Task: estimate the r²SCAN result for CaYTi2O6 in R3 (without spin polarization).
Answer: formation energy from the elements -3.38 eV atom⁻¹

Q: What does r²SCAN give for Li2Mg4GeAs2 in P-3m1?
A: The formation energy from the elements is -0.70 eV atom⁻¹.

Task: estimate the HSE06 result for K2Be2O3 in I213.
Answer: formation energy from the elements -2.10 eV atom⁻¹

Q: What does r²SCAN give for Mg2SiS4 in Pmn2_1?
A: The formation energy from the elements is -1.26 eV atom⁻¹.